## BaCu(PO4)F [P212121]
r²SCAN results
mean Bader charge (Ba): 1.71 e
mean Bader charge (Cu): 1.29 e
mean Bader charge (P): 3.86 e
mean Bader charge (O): -1.52 e
mean Bader charge (F): -0.79 e

## Ba3ZrRuO7 [I4mm]
r²SCAN results
mean Bader charge (Ba): 1.56 e
mean Bader charge (Zr): 2.62 e
mean Bader charge (Ru): 1.79 e
mean Bader charge (O): -1.30 e

## Ta3Ru4 [Pnma]
r²SCAN results
mean Bader charge (Ta): 1.32 e
mean Bader charge (Ru): -0.99 e

## Cs3Mn2H9 [P6_3/mmc]
r²SCAN results
mean Bader charge (Cs): 0.81 e
mean Bader charge (Mn): 1.14 e
mean Bader charge (H): -0.52 e

## C36H34N2 [P-1]
r²SCAN+rVV10 results
mean Bader charge (C): 0.04 e
mean Bader charge (H): 0.03 e
mean Bader charge (N): -1.35 e

## KAlSnS4 [I-4]
r²SCAN+rVV10 results
mean Bader charge (K): 0.83 e
mean Bader charge (Al): 2.33 e
mean Bader charge (Sn): 1.62 e
mean Bader charge (S): -1.19 e

## Nb6RhIr [Pm-3]
r²SCAN results
mean Bader charge (Nb): 0.68 e
mean Bader charge (Rh): -1.81 e
mean Bader charge (Ir): -2.28 e

## KCr2O4 [P2/m]
r²SCAN+U results
mean Bader charge (K): 0.87 e
mean Bader charge (Cr): 1.94 e
mean Bader charge (O): -1.19 e

## MoO3 [P6/mmm]
r²SCAN results
mean Bader charge (Mo): 2.95 e
mean Bader charge (O): -0.98 e

## Cs4CaPb3F12 [Im-3m]
r²SCAN results
mean Bader charge (Cs): 0.92 e
mean Bader charge (Ca): 1.67 e
mean Bader charge (Pb): 1.58 e
mean Bader charge (F): -0.84 e

## ScPS [Pnma]
r²SCAN results
mean Bader charge (Sc): 1.77 e
mean Bader charge (P): -0.57 e
mean Bader charge (S): -1.20 e

## VFeZn2 [I4/mmm]
r²SCAN results
mean Bader charge (V): 0.79 e
mean Bader charge (Fe): -0.32 e
mean Bader charge (Zn): -0.23 e

## ZnMoN2 [P63/mmc]
r²SCAN results
mean Bader charge (Zn): 1.26 e
mean Bader charge (Mo): 1.71 e
mean Bader charge (N): -1.48 e

## La3U2Tc4 [C2/m]
r²SCAN results
mean Bader charge (La): 1.18 e
mean Bader charge (U): 0.25 e
mean Bader charge (Tc): -1.01 e

## Cs2Sc2PaS6 [C2/m]
r²SCAN+rVV10 results
mean Bader charge (Cs): 0.82 e
mean Bader charge (Sc): 1.88 e
mean Bader charge (Pa): 2.24 e
mean Bader charge (S): -1.27 e

## ScCl [R-3m]
r²SCAN+rVV10 results
mean Bader charge (Sc): 0.78 e
mean Bader charge (Cl): -0.78 e

## Mg2RhPd9 [P4/mmm]
r²SCAN results
mean Bader charge (Mg): 1.62 e
mean Bader charge (Rh): 0.13 e
mean Bader charge (Pd): -0.37 e

## BaCa3Br8 [R-3m]
r²SCAN+rVV10 results
mean Bader charge (Ba): 1.55 e
mean Bader charge (Ca): 1.58 e
mean Bader charge (Br): -0.78 e

## ordered SbTe0.5S2.5 [Cmcm]
r²SCAN+rVV10 results
mean Bader charge (Sb): 1.32 e
mean Bader charge (Te): 1.24 e
mean Bader charge (S): -0.78 e

## ordered Cd0.5Zn0.5Se [P-4m2]
r²SCAN+rVV10 results
mean Bader charge (Cd): 0.80 e
mean Bader charge (Zn): 0.84 e
mean Bader charge (Se): -0.82 e

## K6InS4 [P6_3mc]
r²SCAN+rVV10 results
mean Bader charge (K): 0.76 e
mean Bader charge (In): 1.13 e
mean Bader charge (S): -1.36 e

## CaScF5 [C2/c]
r²SCAN results
mean Bader charge (Ca): 1.72 e
mean Bader charge (Sc): 2.26 e
mean Bader charge (F): -0.79 e

## Hf4SiC2 [Cmcm]
r²SCAN results
mean Bader charge (Hf): 1.58 e
mean Bader charge (Si): -1.86 e
mean Bader charge (C): -2.22 e

## LaAuAl [Imm2]
r²SCAN results
mean Bader charge (La): 1.48 e
mean Bader charge (Au): -2.10 e
mean Bader charge (Al): 0.61 e